Simulation summary

DD-PBE0 on HSE06 geometries predicts that Si-site Mn (Mn_Si) in beta-silicon nitride (charge state -1, S = 2, approximately Cs symmetry) has a net spin on all the Mn atoms of 3.65 electrons, a net spin on all the N atoms of 0.24 electrons and a net spin on all the Si atoms of 0.11 electrons. r²SCAN on HSE06 geometries predicts that Zn-site Mn (Mn_Zn) in wurtzite zinc oxide (+2 charge state, S = 3/2, symmetry close to Cs) has a net spin on all the Mn atoms of 2.75 electrons, a net spin on all the O atoms of 0.20 electrons and a net spin on all the Zn atoms of 0.05 electrons.